| Crystal | Symmetry | System | Method | Bond angle θ(Al-H-Al) [°] |
|---|---|---|---|---|
| α-Al2O3 | R-3c | pair made of an O vacancy and an interstitial H atom, charge -1, C1 symmetry, atom: the defect's H, with 2 Al as neighbours | DFT-r2SCAN | 125 |